Computed values

Calculations on hexagonal BaO6PoTe in P-6c2 with r2SCAN meta-GGA yield a D_calc of 6.09 g/cc and a cohesive energy E_c of 4.25 eV per atom.
Calculations on tetragonal CoH7K2 in P-42m with r2SCAN meta-GGA yield a net magnetic moment μ of 0.00 μ_B/atom.
With r2SCAN meta-GGA, we obtain for Cr2S2Br in Pnma a maximum on-site magnetic moment of 3.40 μB, a magnetization of 0.81 T, a spin polarization ratio at the Fermi energy (absolute value) of 100 % and a FM stabilisation energy against the most favourable competing order of 7.3 meV per magnetic atom.
With r2SCAN+rVV10, we obtain for hexagonal K2MgSn in P63/mmc a cell volume per atom of 35.6 A^3/atom.
With r2SCAN+U+rVV10, we obtain for CdI2-type I2V a D_calc of 5.18 g/cc. When it is measured, the density is 5 g/cm³ (273 K).
With r2SCAN+U, we obtain for tetragonal MnO4Sc in I41/amd a maximum on-site magnetic moment of 1.53 μB, a magnetization of 0.00 T and a FM stabilisation energy against the most favourable competing order of -7 meV per magnetic atom.
Calculations on Ca2SnN2 in Cmce with r2SCAN meta-GGA yield a D_calc of 4.40 g/cc, a decomposition energy (negative if stable) of -21 meV per atom, a cohesive energy E_c of 4.23 eV per atom and a density of states at the Fermi energy of 0.04 per eV per atom.
With r2SCAN+rVV10, we obtain for rhombohedral Bi2S2Se in R-3m a formation energy of -0.41 eV per atom.